Formula & Theory & Remark & Result \\
\hline
Rh(001)/Ru-terminated RuSi(111) (caesium chloride structure) interface & r2SCAN+rVV10 & this method failed its lab check & work of interfacial separation per unit area 4.15 J m⁻²; W$_{adh}$ (upper limit 2 × metal surface energy) 4.15 J m⁻²; wetting angle 70 degrees \\
orthorhombic Ba$_2$ZnBi$_2$(010) covered by cubic BP(100) & r2SCAN+rVV10 & - & interface separation energy 1.06 J m⁻²; shortest nearest-neighbour distance across the interface 2.79 Å; interface dipole potential 2.59 eV \\